Computed values

| formula | case | functional | remark | result |
|---|---|---|---|---|
| a (110) superlattice of perovskite BaTiO3 and BaZrO3 | 2 and 2 cation planes in turn, stress-free, space group Pma2, pseudocubic axes a ≤ b | PBEsol on r²SCAN+rVV10 geometries | not checked against measurements | mean Born effective charge of Ba along a 2.74 e; mean Born effective charge of Ba along b 2.74 e; mean Born effective charge of Ba along c 2.82 e; mean Born effective charge of Ti along a 6.32 e; mean Born effective charge of Ti along b 6.32 e; mean Born effective charge of Ti along c 4.97 e |
| perovskite BaTiO3 supercell of 8 formula units with 2 Ba replaced by Nd and another 1 Ba removed | most favorable arrangement found, cell and ions relaxed, space group P4mm, referred to pseudo-cubic axes a ≤ b ≤ c | PBEsol on r²SCAN+rVV10 geometries | not checked against measurements | mean Born effective charge of Ba along a 2.76 e; mean Born effective charge of Ba along b 2.76 e; mean Born effective charge of Ba along c 2.80 e; mean Born effective charge of Nd along a 4.10 e; mean Born effective charge of Nd along b 4.10 e; mean Born effective charge of Nd along c 4.27 e |